DFT results

Zn3S2Se (P-4m2) by LDA => computed band gap 1.47 eV